| crystal | system | method | remark | activation energy from the local Arrhenius slope for gaseous product desorption at 400 °C [eV] | base-10 logarithm of the product desorption rate constant in s⁻¹ at 400 °C |
|---|---|---|---|---|---|
| non-crystalline SiO$_2$ with 4.1 surface OH groups per square nanometer | reaction [C2H3O2]* + WF6 → F* + [C2H3O2]WF5 at a full inhibitor layer of acetic acid (bound by AcOH + OH* → C2H3O2* + H2O; 3.4 per nm²), 1.45 nm² cell, gas at 10 Pa | transition-state theory on HSE06-D3(BJ)//r2SCAN+rVV10 | not checked against measurements; one patch of a glass that a learned potential made; the slab has a lower form; with estimated vibrations | 1.05 | 12.2 |